Computed values

α-cristobalite SiO2(101) surface with 4.9 single silanol groups per nm², Cl atom (in Cl3Zr; bonded to Zr; accepting an H bond from O; one of 3 alike) of the adsorbed product of the step O-SiMe3* + ZrCl4 → O-ZrCl3* + SiMe3Cl (earlier: SiMe3(NMe2) binds at O-H and loses NMe2 as HNMe2), coverage 0.61 × 10¹⁴ cm⁻²; r2SCAN on r2SCAN+rVV10 geometries (remark: the product may have lower forms); Bader charge on Cl in the ground state -0.64 e; Cl Bader charge (core-hole state, incl. hole charge) 0.08 e; adsorbate Bader electron gain in the core-hole state (overstates charge transfer) 0.16; spread of initial-state Cl 2p3/2 binding-energy shifts over like sites (maximum minus minimum) 0.34 eV
InGaZnO4 in the amorphous phase, O atom (bonded to 1 Ga and 3 Zn; 3.02 Å from the defect) at an O vacancy holding one H (charge -1; as H on metal; the missing O was bonded to 1 Ga and 2 Zn; nearest metals Ga at 1.7 Å, Zn at 1.9 Å, Zn at 2.1 Å, Ga at 3.2 Å and Ga at 3.6 Å); HSE06 on r2SCAN geometries (remark: such values missed their lab check; a learned potential made the glass; it may ionize in a larger cell; metals trap two of the electrons, and in HSE06 such forms are almost never as stable as charge +1; the sign means little, as η is near 1); ¹⁷O quadrupolar coupling constant C_Q -3.19 MHz
isolated slab with 5 metal-atom layers built from bulk ferroelectric Pca21 HfO2 in the (111) orientation, polar direction c, 45 Å² surface cell with 1 H⁺ attached to the negative face and 1 F⁻ to the positive face; r2SCAN+rVV10 (remark: not checked against measurements); mean metal–OH distance for OH bonded to 2 metal atoms at the negative polar face 2.19 Å; mean net charge from Bader analysis of OH with 2 cation neighbours on the polarisation's negative face -0.70 e
Si(111) with every top Si atom bearing a single H, etch step (*Si)SiH(OH)2 → *SiH + Si(OH)2(g) (Si(OH)2 leaving), periodic surface cell, 1.15 nm² in area; HSE06-D3(BJ)//r2SCAN+rVV10 (remark: r2SCAN+rVV10 missed its lab check on desorption); ΔE_rxn (to separated products) 1.86 eV; ΔE_des of the gaseous product 0.30 eV
dissociation of adsorbed BH3 into adsorbed BH2 and H on F-precovered Ru(0001) (11.8 F atoms per nm²), slab area 1.02 × 10⁻¹⁴ cm² per cell; harmonic transition-state theory on r2SCAN+rVV10//rev-vdW-DF2 (remark: the same calculation in rev-vdW-DF2 missed its lab check on clean surfaces' barriers; the barrier may be too high, as the path starts above the reactants' lowest state; any barrier to entering the layer is left out); base-10 logarithm of the reaction probability per incident gas molecule at 300 °C, if not blocked by the layer 0.0
zinc-blende SiC (3C, F-43m) with 3.7% Bi substitution on the C sublattice (1.8×10²¹ dopants/cm³), neutral dopants arranged periodically, fixed undoped r2SCAN cell, without spin-orbit interaction; TASK on r2SCAN geometries (remark: not checked against measurements); Fermi level position with respect to the conduction band edge (E_F − E_c) 0.645 eV
GaN, oxygen at an interstitial site, 1 × 10²⁰ cm⁻³ defects in the +1 charge state, 1 unpaired electron each, excluding scattering by free carriers; r2SCAN + T-matrix and Boltzmann transport (remark: this method missed its lab check on dopants that give free carriers; the defect's scattering is probably a little low; leaves out scattering by the defect's spin or reorientation); average phonon-defect scattering rate at 1 THz 0.052 ns⁻¹; average phonon-defect scattering rate at 1.5 THz 0.31 ns⁻¹; average phonon-defect scattering rate at 2 THz 1.3 ns⁻¹; average phonon-defect scattering rate at 3 THz 18 ns⁻¹; average phonon-defect scattering rate at 4 THz 84 ns⁻¹; average phonon-defect scattering rate at 6 THz 44 ns⁻¹
hexagonal La2O3, ruthenium at an interstitial site; hybrid DFT (HSE06) (remark: a lower state may be missing; this method missed its lab check on levels); zero-phonon line (ZPL) for hole capture at q = +1 3.39 eV; lattice reorganization energy λ (h⁺ capture, initial q = +1) 1.50 eV; average vibrational quantum for hole capture by a center of charge +1 45 meV; HR factor S, lower limit (h⁺ capture, charge state +1) 33.1; classical hole capture barrier (q = +1) 0.59 eV; free-to-bound emission peak (radiative hole capture, initial q = +1) 1.89 eV
W-doped Σ3 (111)[1-10] coherent twin grain boundary of fcc Cu, substitutional (Cu replaced), solute loading 6.02 atoms per nm²; PBEsol + Landauer transport (remark: the same calculation in r2SCAN missed its lab check on pure metals' clean boundaries; the solute hardly binds there; the solute's site lies off the boundary plane; may not be converged); excess specific resistance relative to the clean boundary 1.38 fΩ m²; RA product 1.40 fΩ m²; average electron reflection coefficient 61.0 %; G/A (Landauer) 0.4350 ×10¹⁵ S/m²
Si2H6* → 2 SiH3* step on Mo(110) bearing an adlayer of 4.5 N(CH3)2/nm², slab area 1.12 × 10⁻¹⁴ cm² per cell; harmonic transition-state theory on rev-vdW-DF2 (remark: this method missed its lab check on clean surfaces' barriers; it may split as it lands; only an estimate, as no saddle converged); base-10 logarithm of the forward reaction rate constant in s⁻¹ at 200 °C 1.0; base-10 logarithm of the forward reaction rate constant in s⁻¹ at 300 °C 2.4; base-10 logarithm of the forward reaction rate constant in s⁻¹ at 400 °C 3.5
Ir(211) with adsorbed cyclo-CH2CH2CH2CH2CHCH; r2SCAN+rVV10//rev-vdW-DF2 (remark: the same calculation in rev-vdW-DF2 missed its lab check); adsorption energy E_ads (negative = bound) -2.48 eV; ΔE_f [CH4(g)/H2(g) reference] 3.43 eV